Calculated properties

We ran GGA-PBEsol on the band of the Hf-O stretch of OH bonded to Hf (the 3rd highest in wavenumber of 3 such; 2 modes per cell) at the reacting site before the step Hf-O-H* + HfCl4 → Hf-O-HfCl3* + HCl (earlier: HfCl4 binds at O-H and loses Cl as HCl, then H2O replaces the grafted group's Cl with OH, releasing HCl (three times)) on α-cristobalite SiO2(101) with 4.9 single silanols per nm² (1.6 nm² cell) (remark: not checked against measurements; rough, from few k-points) and found that its IIR per cell (in-plane, x + y) is 400 km/mol. We ran GGA-PBEsol on the band of the rock of CH3 bonded to N (the 3rd highest in wavenumber of 3 such; 4 modes per cell) at the reacting site after the step Si-H* + HfCp(NMe2)3 → Si-Hf(C5H5)(NMe2)2* + HNMe2 on 2×1-reconstructed (100) face of silicon with one hydrogen atom chemisorbed on every dimer atom (A_cell = 1.2 nm²) (remark: not checked against measurements; the product may have lower forms; rough, from few k-points) and found that its IIR per cell (in-plane, x + y) is 25 km/mol.